DFT results

According to hybrid DFT (HSE06), a (010) film of MnPdTe4 (t_film ≈ 8 Å, surface ∥ parent {11-20}_hex, Cd replacing the outermost Mn) has a total magnetic moment per atom of 0.26 μ_B/atom.

According to DFT-PBEsol, BaNbRhO6 (P312) has a total magnetic moment per atom of 0.22 μ_B/atom.

According to hybrid DFT (HSE06), PdNi5 (P-6m2, no. 187) (remark: doubtful: the run may have ended in a false, metastable or unconverged electronic or spin state) has a total magnetic moment per atom of 0.75 μ_B/atom.

At the DFT (r2SCAN) level, the (11-20) surface of TlCoBiCl6 (P312, no. 149) (6.7-Å-thick slab) shows a total magnetic moment per atom of 0.33 μ_B/atom.

According to TASK, the (100) surface of TiCo3 (I4/mmm) (3.6 Å film) (remark: doubtful) has a total magnetic moment per atom of 0.77 μ_B/atom.

At the hybrid DFT (HSE06) level, the (11-20) surface of Ir2Co3Ag (P3m1, no. 156) (8.0-Å-thick slab) shows a total magnetic moment per atom of 1.19 μ_B/atom.

At the DFT (r2SCAN) level, the (110) surface of FePtCu2 (P4mm, no. 99) (5.7-Å-thick slab) shows a total magnetic moment per atom of 0.87 μ_B/atom.

According to DFT-PBEsol, FeCuAs2O6 (R3) has a total magnetic moment per atom of 0.30 μ_B/atom.

According to DFT-PBEsol, RuRhCo (I4mm, no. 107) (remark: doubtful) has a total magnetic moment per atom of 0.28 μ_B/atom.

At the DFT-PBEsol level, the (110) surface of Hf2MnRh (Fm-3m, no. 225) (9.0-Å-thick slab) shows a total magnetic moment per atom of 0.28 μ_B/atom.

At the hybrid DFT (HSE06) level, the (010) surface of Y2FeC2 (C2/m, no. 12) (10.0-Å-thick slab) shows a total magnetic moment per atom of 0.59 μ_B/atom.

At the DFT (LDA) level, the (001) surface of HfCrP (Pnma) (14.9 Å film) shows a total magnetic moment per atom of 0.12 μ_B/atom.

At the hybrid DFT (HSE06) level, the (100) surface of BaMnPF (P4/nmm, no. 129) (3.9-Å-thick slab) shows a total magnetic moment per atom of 1.09 μ_B/atom.

According to BEEF-vdW, a (100) film of IrNi4 (around 8 Å thick, {310} surface in the parent cubic setting, substitutional Pt on the outermost Ni sites) has a total magnetic moment per atom of 0.55 μ_B/atom.

According to DFT-PBEsol, FeCo3B4 (Cmc2_1, no. 36) has a total magnetic moment per atom of 0.09 μ_B/atom.

According to DFT (r2SCAN), the (110) surface of Ti2CrCo (P4/mmm, no. 123) (10.4-Å-thick slab) (remark: doubtful) has a total magnetic moment per atom of 0.57 μ_B/atom.